With PBEsol, we obtain for neutral Vac_Si (site 1 of 3) in ordered Ge0.125Si0.875 [No. 121] (32-atom host supercell, Ge-rich regime) (remark: doubtful: it includes the strain energy of another functional's geometry) a defect formation energy of 3.46 eV.